Calculated properties

compound & symmetry & system & theory & theoretical energy gap [eV] & expt. \\
\hline
niobium carbide & P6$_3$/mmc & - & PBEsol+DMFT & 0.00 & NbC (NaCl type, Fm-3m): band gap = 0 eV (a metal, no gap) \\
MnAl & Pm-3m & +0.8% biaxial strain in the (001) plane & HSE06 & 0.00 & - \\
AsIn$_8$N$_4$P$_2$Sb & Cm & - & HSE06 & 0.00 & - \\
TlZr$_5$ & Cmmm & - & r2SCAN-L & 0.00 & - \\
Ag$_2$AuSn$_4$ & C2/m & - & r2SCAN & 0.00 & - \\
Be$_3$S$_4$Te$_2$Zn$_3$ & P3m1 & +1.5% (0001) biaxial strain, out-of-plane dimension fixed & r2SCAN & 1.81 & - \\
Ni$_5$Pt$_7$ & Pmm2 & (010)-plane biaxial strain: -2% & PBEsol & 0.00 & - \\
Cd$_3$SeTe$_5$Zn$_3$ & P3m1 & - & PBE0@PBE & 1.67 & - \\
SnCN2 & R-3m & - & HSE06 & 1.06 & - \\
Li7TaO6 & R3 & +1% biaxial strain in the (10-10) plane & DD-r2SCANH & 7.56 & - \\
copper indium telluride & Pm & - & r2SCAN+D3(BJ) & 0.52 & CuInTe2 (chalcopyrite, I-42d): band gap = 0.98 eV \\
ordered Al$_{0.5}$Ga$_{0.5}$N & P3m1 & -2.4% strain applied along the [0001] axis & GW (G0W0 from PBE) & 4.41 & - \\
GeSi10C5 & P3m1 & at 8 GPa & HSE06 & 0.00 & - \\
M-carbon (C) & - & - & HSE06 & 4.71 & C (diamond, Fd-3m): band gap = 5.3 eV (0 K) \\
InGaAl2BP5 & Cm & - & mBJ & 1.39 & - \\
Hf3InO & Cmcm & -1.5% biaxial strain in the (001) plane & PBEsol & 0.00 & - \\
BaO$_3$Pd$_2$ & Cmmm & - & PBEsol & 0.00 & - \\
Mn2CuC & R-3m & on the lattice of Mn2ZnC & PBEsol & 0.00 & - \\
lutetium(III) selenide & R-3 & - & HSE06 & 2.65 & - \\
Mo$_2$Se$_2$Te$_4$Zr & P3m1 & - & HSE06 & 0.00 & - \\
C6H12N2O4 & P-1 & at 2 GPa & LC-ωPBE & 10.39 & - \\
Sr4Au2O & P21/m & - & vdW-DF-C09 & 0.00 & - \\
Hf$_2$KLaO$_6$ & Amm2 & relaxed from the Cm phase & PBE0@PBE & 6.13 & - \\
Ca3Sc3Ge2TaO14 & P321 & - & PBEsol & 4.13 & - \\